| Crystal | Theory | Remark | Mass density of the insulator [g/cm³] | Electronic contribution to the insulator's dielectric constant |
|---|---|---|---|---|
| Si₀.₈Al₀.₂O₁.₆₃N₀.₁₈/GaN stack | DFT-r2SCAN | a learned potential made the glass | 2.386 | 2.345 |
| Ga₀.₉Hf₀.₁O₁.₁₃N₀.₂₈/In₂AsP stack | DFT-r2SCAN | a learned potential made the glass; this method failed its lab check | 5.482 | 3.840 |
| Si₀.₆Hf₀.₄O₁.₄₅N₀.₃₆/GaN stack | DFT-r2SCAN | a learned potential made the glass | 4.781 | 3.080 |
| P₀.₉Be₀.₁O₂.₃₅/3C-SiC stack | DFT-r2SCAN | a learned potential made the glass; this method failed its lab check | 1.866 | 1.960 |
| amorphous Ta0.6Sm0.4O2.1 on GaN | DFT-r2SCAN | a learned potential made the glass | 7.366 | 3.905 |
| Ta₀.₆Ga₀.₄O₂.₁/4H-SiC stack | DFT-r2SCAN | a learned potential made the glass | 6.001 | 3.448 |
| Zr₀.₆Si₀.₄O₁.₂₂N₀.₅₂/GaN stack | DFT-r2SCAN | a learned potential made the glass | 4.147 | 4.102 |
| amorphous MgO on monolayer MoTe2 | DFT-r2SCAN | a learned potential made the glass; this method failed its lab check | 2.906 | 2.899 |